Task: estimate the MS-B86bl result for a P substitutional on C (PC) (next to 3 Ta and 3 W) in Mo2WTaC4 in P3m1 (1 out of 16) (remark: doubtful: it includes the strain energy of another functional's geometry).
Answer: substitution energy E_sub 0.48 eV

Q: What does GGA-PBEsol give for a vanadium substitutional on Ti in RuTi2 in I4/mmm (1 out of 18)?
A: The substitution energy E_sub is 0.23 eV.